| compound | symmetry | case | theory | calculated energy gap [eV] |
|---|---|---|---|---|
| Y4In3GaSe2 | Pm | +2.4% uniaxial strain along [010] | LDA | 0.00 |
| S2Si | Ibam | - | HSE | 3.30 |
| Cu2InNi2Sn | I4mm | - | HSE | 0.00 |
| CsNa2P2Rb3 | P3m1 | - | HSE | 0.85 |
| B2O5SrZn | C2 | - | HSE | 5.54 |
| AsBr2Cd4Sb | I-4 | - | r2SCAN0 | 2.07 |
| HfMnAu4 | P4/mmm | at 8 GPa | HSE12s | 0.00 |
| CNNbTi | Pmm2 | - | HSE | 0.00 |
| ordered Cs0.5K0.5S | Imm2 | - | r2SCAN+D3(BJ) | 2.11 |
| F4Tl2V | I4/mmm | biaxially strained by +1.6% in the (001) plane | HSE | 1.36 |
| Al2IrPt2 | P-3m1 | at 5 GPa | vdW-DF3-opt1 | 0.00 |
| BrGa2ITe2 | Cm | - | r²SCAN | 1.28 |